wurtzite GaN in P63mc, Li on Ga's site next to interstitial Li, charge -1, atom: Li with 5 N at 1.90 to 2.38 Å, 1 Li at 1.92 Å and 4 Ga at 2.32 to 2.54 Å, part of the defect
functional: HSE06 ΔSCF on r2SCAN geometries
remark: such values missed their lab check, which had only other elements
ΔEB(Li 1s) relative to Li_Ga (q = -2): 2.68 eV